DFT results

| Crystal | Space group | Functional | Mixing enthalpy with respect to P3m1 CdZn<sub>2</sub>STe<sub>2</sub> and P3m1 CdZn<sub>2</sub>SSe<sub>2</sub> [meV/atom] |
|---|---|---|---|
| Cd2Zn4S2Te3Se | Cm | vdW-DF-C09 | 4.972 |